{"formula": "amorphous SiO2 with 4.1 OH per nm²", "case": "MoOCl4 adsorbed on a full inhibitor layer of trimethoxy(propyl)silane (bound by Si(nPr)(OMe)3 + H* → SiC5H13O2* + CH4O; 2.8 per nm²), less one molecule per cell,, 1.45 nm² cell, gas at 10 Pa", "xc": "transition-state theory on optB88-vdW//r²SCAN+rVV10", "remark": "not checked against measurements; one patch of a glass that a learned potential made; the slab has a lower form; with estimated vibrations", "log10 of the equilibrium fractional coverage by the intact molecule, ignoring reactions (400 °C)": -4.4}